- rutile TiO2 (space group P42/mnm), Rh on Ti's site, charge 0, spin 1/2, about C2h symmetry, nucleus: O with 3 Ti at 1.94 to 1.98 Å, 4.08 Å from the atom with the most spin, mean of 4 alike, the lower in isotropic coupling's size of 2 such: r2SCAN on HSE06 geometries quadrupole coupling eQVzz/h of ¹⁷O 1.36 MHz, net spin on the atom (in its Voronoi cell) 0.004 electrons
- gaseous Mo(CO)5(SMe2)⁺, doublet, cation of: pentacarbonyl(dimethyl sulfide)molybdenum: ωB97X-D3(BJ) Hirshfeld charge on the Mo atom 0.27 e, least positive Hirshfeld charge on one carbonyl ligand 0.05 e, most positive Hirshfeld charge on one carbonyl ligand 0.10 e, Hirshfeld charge on the dimethyl sulfide ligand 0.37 e, Hirshfeld spin population on the Mo atom 0.66, lowest Hirshfeld spin population on one carbonyl ligand 0.02
- amorphous In-Ga oxide (In:Ga = 1:5), O atom (bonded to 1 In and 2 Ga; 3.52 Å from the defect) at an O vacancy holding one H (charge +1; as H on metal; the missing O was bonded to 1 In and 2 Ga; nearest metals Ga at 1.7 Å, In at 2.1 Å, Ga at 2.3 Å, Ga at 3.2 Å and Ga at 3.4 Å): HSE06 on r2SCAN geometries (remark: such values missed their lab check; a learned potential made the glass) quadrupole coupling C_Q of ¹⁷O 5.82 MHz
- POF$_3$(a) → PF$_3$(a) + O(a) on the Rh(100) facet: RPBE//rev-vdW-DF2 (remark: not checked against measurements) reaction energy (each species adsorbed separately) -0.58 eV
- V_N near the SiO$_2$/GaN(1$\bar{1}$00) interface, in GaN, 4.4 Å from interface 1, bonded to 4 Ga atoms: TASK (remark: one site in one model; the same calculation in HSE06 missed its lab check) effective correlation energy U (charge +2) -0.12 eV, effective correlation energy U (charge +1) 2.64 eV, effective correlation energy U (charge 0) 0.11 eV
- β-silicon carbide, Mn$_\text{Si}$ center, spin-polarized, total moment 2 μB at charge state +1 and 3 μB at charge state 0: r2SCAN + one-dimensional multiphonon theory with HSE06 coupling (remark: the carrier changes its orbital on the way; from an extrapolated curve; other routes probably dominate; such values missed their lab check badly, and real capture can be far faster) direct multiphonon capture cross-section at 300 K (electron capture at charge +1) 5.5e-15 cm²
- oxygen vacancy in amorphous indium–tungsten oxide (In:W atomic ratio 14:1), averaged over sites: HSE06 (remark: a learned potential made the glass; not checked against measurements) lowest single-hop barrier (charge +2, the vacancy moves) 0.60 eV
- antipolar orthorhombic (Pbca) ZrO2 with Sc on 12.5% of the cation sites and compensating vacancies on 3.12% of the O sites, clamped to the polar phase's (001) plane at -2% biaxial strain, in its own lowest orientation, one quasi-random Zr28Sc4O62 cell: r²SCAN (remark: not checked against measurements; the polar phase is strongly distorted) energy relative to the polar Pca21 film -30.0 meV per formula unit
- bilayer of ZrSSe (S-Zr-Se from the bottom) in AbC BaC stacking, bottom-up stacking notation, uppercase anions: rev-vdW-DF2 (remark: not checked against measurements) electrostatic potential step (vacuum above minus below) -118.4 mV, interlayer shear mode of rigid layers 15.0 cm-1, interlayer breathing mode of rigid layers 35.6 cm-1
- fluorinated bixbyite In$_2$O$_3$(111) (3.4 bridging F nm⁻²), recoil ejection of InF from the surface, one trajectory at a recoil energy of 12.94 eV, collective outward-normal kick to InF including bridging ligands, 3 In-O, 2 In-F and 2 F-In surface bonds, In 1.50 Å below the highest atom, 1.78 nm² cell, 0 K: r2SCAN molecular dynamics gain in potential energy (at 139.3 fs) 9.75 eV, gain in potential energy (at 178.28 fs) 9.83 eV, gain in potential energy (at 226.28 fs) 10.58 eV, gain in potential energy (at 289.28 fs) 10.38 eV
- amorphous multicomponent oxide with In, Ga and Zn cations in a mole ratio of 1:3:6, O atom (bonded to 1 Ga and 2 Zn; 3.78 Å from the defect) at interstitial H (charge +1; as a hydroxyl; nearest metals Zn at 2.5 Å, Ga at 2.7 Å, In at 2.8 Å, Zn at 3.0 Å and Zn at 3.1 Å): r²SCAN (remark: such values missed their lab check; a learned potential made the glass) quadrupole coupling C_Q of ¹⁷O 5.03 MHz, field-gradient asymmetry η 0.20
- cation-deficient rocksalt ZnO with 8.33% La and 4.17% compensating vacancies on the cation sublattice, zero external stress, random alloy modelled by one Zn$_{42}$La$_4$O$_{48}$ SQS: r2SCAN+rVV10 (remark: this method missed its lab check) energy relative to the wurtzite phase 127.4 meV per formula unit
- Mo (space group Im-3m), W-C pair (W on Mo's site and interstitial C), 108-site supercell, 3.94 Å apart, sharing 1 host neighbour, C beside 6 Mo: r²SCAN change in the relaxation volume on pairing 0.1 Å³, largest displacement of a host atom 0.38 Å, Bader charge of W -0.18 e, shortest W-Mo distance 2.61 Å, displacement of W off the lattice site 0.07 Å, Bader charge of C -1.49 e
- pristine (001) facet of m-HfO$_2$, surface Hf atom (bonded to 6 O, and to O of the adsorbate; 1.1 Å below the adsorbate-free surface's top heavy atom) beside intact adsorbed Si(OEt)4, surface coverage 0.95 nm⁻²: PBEsol ΔSCF on r2SCAN+rVV10 geometries (remark: its lab check passed, but had no case like this; the surface is metastable, as it has a lower form; partly dissociated, with a bond stretched by over 18%; at best metastable, as a reacted form is lower; less sure for a transition metal in a compound) core-level Hf 4f7/2 binding-energy shift (relative to the substrate's own line) 0.31 eV
- the third transition state in the aqueous cleavage of the Si-O bond of Si(OSiH3)F2-OSiH3 (a cluster model of SiO2) by acid hydrolysis with H3O⁺, 2 further explicit waters, etchant at 1 mol/L, associative path; at this point: Si-O breaks and H transfer: ωB97M-V/SMD//B3LYP-D4 Si-O Wiberg bond order (bond to the leaving group) 0.21, intrinsic atomic orbital charge on the central Si 2.03 e, intrinsic atomic orbital charge on the leaving O -0.84 e
- cleavage of the Si–Ge bond by HF in water for the Si(GeH$_3$)(OH)$_2$-GeH$_3$ cluster model of SiGe, plus 4 explicit H2O, etchant conc. 1 M, proceeding associatively: ωB97M-V/SMD//B3LYP-D4 (remark: this method missed its lab check) electronic energy of the reactant complex relative to the separated reactants -45.2 kJ/mol, electronic energy of the first transition state relative to the separated reactants (Si-F forms and 3 H transfers) -16.2 kJ/mol, electronic energy of the first intermediate relative to the separated reactants (adduct) -32.3 kJ/mol, electronic energy of the second transition state relative to the separated reactants (Si-Ge breaks) -16.0 kJ/mol, electronic energy of the second intermediate relative to the separated reactants (with the bond broken and a new group on the center) -27.3 kJ/mol, electronic energy of the third transition state relative to the separated reactants (H transfer) -28.2 kJ/mol